HSE06 run on Mo1 O5 Rh1 (space group Pmma) finished: highest spin moment of any atom = 0.213 μB
PET-MAD-S 1.6 (machine-learned potential) run on Te6 Zr5 (space group P3̄m1), substitutional Sn impurity at the Zr site (SnZr) (site 4 of 4), 1 in 15 finished: substitutional energy = 2.43 eV
PET-OMat-S (machine-learned potential) run on Cr1 Mn4 Ta1 (space group Amm2) finished: formation energy per atom = 0.00 eV per atom
MGGAC run on Ba2UZnO6 (space group Fm-3m) finished: calculated maximum gap around the Fermi energy = 1.677 eV, calculated E_LUMO − E_HOMO = 1.677 eV
GW (G0W0@r2SCAN) run on Au1 Cu1 O4 Rb10 Te2 (space group I4/mmm) finished: threshold energy for strong absorption (10 per micrometer) = 3.658 eV, power reflection coefficient at 589 nm = 9.372 %, refractive index n (λ = 589 nm) = 1.882, extinction coefficient at 589 nm = 0.000, refractive index n (λ = 193 nm) = 1.802, extinction coefficient at 193 nm = 1.079
PBEsol run on Ba2Mn2Rh2As3P (space group C2) finished: average bond length from P to its 4 closest atoms = 2.257 Å, average bond length from As to its 4 closest atoms = 2.379 Å
mBEEF run on Y2MnSe4 (space group I41/amd), Fe substituting for Mn, 1 in 4 finished: total magnetization of the cell = 19 μB, highest spin moment of any atom = 4.475 μB
r²SCAN run on 21R-silicon carbide, substitutional Mg impurity at the Si site (MgSi) (site 3 of 7), 14.3% Mg finished: lattice constant a = 3.079 Å, c-axis lattice parameter = 55.56 Å, average distance from the dopant site to its 4 nearest neighbors = 2.191 Å, ΔV/V (per-atom volumes) = 5.106 %